We ran HSE06 hybrid DFT on K4P4O12·2H2O (space group P-1) and found that its calculated band gap Eg is 7.08 eV.

When LaZnInSe3 (space group Cmcm) is calculated with HSE06 hybrid DFT, the calculated band gap Eg is 2.07 eV.

We ran HSE06 hybrid DFT on Ni3CoSe6 (space group R3) and found that its calculated band gap Eg is 0.00 eV.

When LaYSe2 (space group R3m) is calculated with HSE06 hybrid DFT, the calculated band gap Eg is 0.00 eV.

We ran HSE06 hybrid DFT on Fr2YInBr6 (space group Fm-3m) and found that its calculated band gap Eg is 3.50 eV.

We ran HSE06 hybrid DFT on Lu2CrH6 (space group Fm-3m) and found that its calculated band gap Eg is 1.60 eV.

We ran r2SCAN meta-GGA on CuHg2TeO6 (space group C2/m) and found that its calculated band gap Eg is 0.45 eV.

We ran HSE06 hybrid DFT on Pu(OH)2Cl (space group P21/m) and found that its calculated band gap Eg is 3.29 eV.

We ran HSE06 hybrid DFT on Ra2PmRuO6 (space group Fm-3m) (remark: 4f levels left out) and found that its calculated band gap Eg is 2.27 eV.

We ran HSE06 hybrid DFT on LiSrN (space group Pnma) and found that its calculated band gap Eg is 1.63 eV.

When rocksalt MnSe is calculated with HSE06 hybrid DFT, the calculated band gap Eg is 2.31 eV. Experiment gives MnSe (Fm-3m) a band gap of 2.5 eV (NaCl type).

We ran HSE06 hybrid DFT on Zr2SeS2 (space group C2/m) and found that its calculated band gap Eg is 0.00 eV.

When SrLaAgSe2S (space group Cmcm) is calculated with HSE06 hybrid DFT, the calculated band gap Eg is 2.31 eV.

When Cs2EuBr2Cl2 (space group I4/mmm) is calculated with r2SCAN+rVV10, the calculated band gap Eg is 1.09 eV.

We ran HSE06 hybrid DFT on Ca3Fe2O5Br2 (space group I4/mmm) and found that its calculated band gap Eg is 3.69 eV.

We ran HSE06 hybrid DFT on RbLiPuO3 (space group P21/m) and found that its calculated band gap Eg is 2.67 eV.

We ran HSE06 hybrid DFT on Zn2MnI6 (space group C2/m) and found that its calculated band gap Eg is 2.91 eV.

When Sr3MnBr8 (space group C222) is calculated with HSE06 hybrid DFT, the calculated band gap Eg is 4.94 eV.

When V5S6 (space group P-31c) is calculated with HSE06 hybrid DFT, the calculated band gap Eg is 0.44 eV.

We ran HSE06 hybrid DFT on Sr3AsN (space group P21/m) and found that its calculated band gap Eg is 1.12 eV.

We ran r2SCAN meta-GGA on Ag7PdF12 (space group R-3) and found that its calculated band gap Eg is 0.00 eV.

When AgPuF6 (space group P-31c) is calculated with r2SCAN+U, the calculated band gap Eg is 0.85 eV.

When CrNiRh6 (space group P4/mmm) is calculated with HSE06 hybrid DFT, the calculated band gap Eg is 0.00 eV.

When Sr6Mn3RuO14 (space group Amm2) is calculated with HSE06 hybrid DFT, the calculated band gap Eg is 0.00 eV.